Compound, Symmetry, Functional, Result
Tb3Fe5O12 (terbium iron garnet), "Ia-3d, no. 230", r2SCAN+U, isotropic shear modulus 77.4 GPa; isotropic Young's modulus 201 GPa; isotropic Poisson's ratio 0.300; elastic constant C11 274 GPa; elastic constant C12 115 GPa; elastic constant C13 115 GPa
Ag2PdO2, "Immm, no. 71", hybrid DFT (HSE06), formation energy -0.21 eV/atom